Simulation summary

According to RPBE ΔSCF on r2SCAN+rVV10 geometries, a surface Ir atom (bonded to 9 Ir, and to C and Si of the adsorbate; 0.4 Å above the adsorbate-free surface's top heavy atom; one of 2 alike) beside reacted SiMe3(NHSiMe3) (split into C4H13NSi2 (on Ir) and 2 × CH3 (on Ir)) on bare Ir(111) (coverage 0.98 per nm²) (remark: its lab check passed, but had no case like this; other products may be lower) has an E_B(Ir 4f7/2) (E_F = 0, calibrated to one experimental line) of 60.66 eV and an Ir 4f7/2 core-level shift with respect to the substrate line of -0.14 eV.